Computed values

- tetragonal InGaP2(100) [zincblende (110)] on top of tetragonal CuGaSe2(110): r2SCAN+rVV10 (remark: not checked against measurements) valence band offset Ev(InGaP2) − Ev(CuGaSe2) -0.37 eV, conduction band offset Ec(InGaP2) − Ec(CuGaSe2) 0.43 eV
- tetragonal ZrH2(101) grown on cubic Lu2O3(110): r2SCAN+rVV10 shortest interatomic distance across the interface 2.12 angstrom, interface dipole (ID) 1.70 eV